Computed values

Formula & Space group & System & Functional & Remark & Result \\
\hline
Ba1 Fe1 O6 Os1 & No. 149 & - & DFT-PBEsol & doubtful & lowest zone-center optical phonon frequency (negative if imaginary) 87.93 1/cm \\
Au1 Ga1 Mg2 Sr1(100) surface & No. 107 & 4.4 Å film & DFT-r2SCAN & - & work function φ 2.91 eV \\
Cu1 Ga2 Mn1 Rh2 Ti2 & No. 115 & v$_{Cu}^{0}$ defect, 32-atom cell & DFT-HSE06 & - & density of states within about 0.4 eV of the Fermi energy 0.255 states/eV per atom \\
Al2 Nb1 Ta2 & - & film, in (100) orientation,, about 14 Å thick (on the ordered crystal's own axes) & rMS-RPBEl & - & density of states within about 0.2 eV of the Fermi energy 0.607 states/eV per atom \\
Ir1 P1 Te1 & No. 31 & - & sX-LDA & - & calculated bandgap energy 0.30 eV \\
Ag2 F6 Ga1 Pd1(110) surface & No. 2 & 9.7 Å film & r²SCAN+SOC & doubtful: the cells may differ in a second way, such as a distortion that only some of them made, so their differences needn't come from the stated change & density of states within about 0.2 eV of the Fermi energy 0.357 states/eV per atom \\
As1 Rh1 V1(100) surface & No. 62 & 12.1 Å film & PBEsol+DMFT & - & highest long-lived on-site d-electron moment in the paramagnetic (PM) phase 1.044 μB; maximum short-time (τ = 0) d-shell moment 2.151 μB; quasiparticle mass enhancement factor m*/m$_{b}$ 1.740 \\
ordered Ga$_{0.25}$Al$_{0.75}$P$_{0.5}$As$_{0.5}$ & No. 35 & Sn$_{Ga}$ defect, 1 in 4 & r²SCAN+D3(BJ)-ATM & - & energy of substitution 1.82 eV \\
Bi2 S4 Sr3 Te2 & No. 166 & v$_{S}^{0}$ defect (next to 6 Sr), 33-atom cell, from the pure elements & optB88-vdW & doubtful: it includes the strain energy of another functional's geometry & formation energy E$_{f}$ 5.73 eV \\
Ni1 Pt3 Rh1 W1(110) surface & No. 63 & 8.1 Å film & PET-OMat-S (machine-learned potential) & - & specific surface energy 2.12 J m⁻² \\
Ir2 Mg1 Sn2 & - & film, in (10$\bar{1}$0) orientation,, about 12 Å thick (on the ordered crystal's own axes), with Ru for the outermost Ir & DFT-HSE06 & - & density of states within about 0.2 eV of the Fermi energy 0.373 states/eV per atom \\
Sb1 Zn1 Zr4(101) surface & No. 124 & 8.6 Å film & DFT-r2SCAN & - & density of states within about 0.2 eV of the Fermi energy 0.989 states/eV per atom \\
Zr4FeCo & I422 & Hf substituting for Zr, 1 in 16 & DFT-HSE06 & - & density of states within about 0.4 eV of the Fermi energy 0.619 states/eV per atom \\
Pt14 V1 Zn1 & No. 123 & O$_{i}^{0}$ defect, 32-atom cell, from the pure elements & DFT-r2SCAN & - & formation energy E$_{f}$ 2.10 eV \\
Al3 Ca3 Ge2 Zn1 & No. 189 & - & optB88-vdW & - & cell volume per atom 21.4 Å³ per atom \\
Hf1 Pt4 S2 Se8 & No. 164 & - & r²SCAN+D3(BJ) & - & lattice parameter a 3.688 Å; c-axis lattice parameter 27.40 Å \\
Fe1 Ni2 Pt1 & No. 119 & - & PBEsol+DMFT & - & highest long-lived on-site d-electron moment in the paramagnetic (PM) phase 2.550 μB; maximum short-time (τ = 0) d-shell moment 2.783 μB \\
Fe8 Mn1(100) surface & No. 139 & 8.4 Å film & MEAM (force field) & - & specific surface energy 2.44 J m⁻² \\
Au1 O1 & No. 14 & S$_{O}$ defect, 1 in 16 & DFT-HSE06 & - & lattice parameter a 5.930 Å; unit-cell edge length b 3.899 Å; c-axis lattice parameter 5.642 Å; average distance from the impurity site to the 3 nearest atoms 2.251 Å; change in average atomic volume 2.262 % \\
CsRbBi2O5 & P1 & - & AM05 & doubtful: the cell and its end members may not have kept one structure & Cs$_{2}$Bi$_{2}$O$_{5}$–Rb$_{2}$Bi$_{2}$O$_{5}$ mixing energy (P1 endmembers as reference) 3.828 meV/atom \\
FeRh2Al3 & P4/mmm & (110) surface, 8.3 Å film & DFT-PBEsol & - & density of states within about 0.2 eV of the Fermi energy 0.723 states/eV per atom; spin polarization near the Fermi level -58.44 %; maximum site-projected spin moment 2.020 μB \\
Cd1 Pb3 Se1 Te3 & No. 47 & v$_{Pb}^{0}$ defect (site 2 of 2), 32-atom cell, from the pure elements & DFT-PBEsol & doubtful & formation energy E$_{f}$ 1.86 eV \\
Fe1 Ga1 Zr4 & No. 124 & Ga$_{i}^{0}$ defect, 24-atom cell & DFT-PBEsol & - & density of states within about 0.4 eV of the Fermi energy 1.077 states/eV per atom \\
As7 Ga4 In3 & No. 1 & Ga$_{In}^{0}$ defect (site 1 of 3), 28-atom cell & WC & - & calculated energy of the lowest unoccupied state relative to the highest occupied state 0.054 eV \\